First-principles data

Compound; Space group; Case; Theory; Result
tungsten molybdenum sulfide WMo2S6; Cm; atomically thin sheet, 1 layer; DFT (LDA); ionization energy 6.09 eV
In2AlSbAs2(11-20); P3m1; 8.7 Å film; MACE-MPA-0 (machine-learned potential); surface energy per unit area 0.36 J m-2
Cr3AlO4Cl4; Amm2; -; rev-vdW-DF2; "a-axis lattice constant 3.813 Å; lattice parameter b 6.353 Å; unit-cell edge length c 15.43 Å; ρ_calc 3.455 g/cc; average distance from each atom to its closest neighbor 2.072 Å; mean interlayer spacing ⟨d⟩ 7.713 Å"
Ta-W compound TaW6; C2/m; -; DFT-PBEsol; "a-axis lattice constant 10.03 Å; lattice parameter b 3.167 Å; unit-cell edge length c 7.089 Å; ρ_calc 19.14 g/cc; average distance from each atom to its closest neighbor 2.727 Å; lattice angle β of the conventional cell 98.16 °"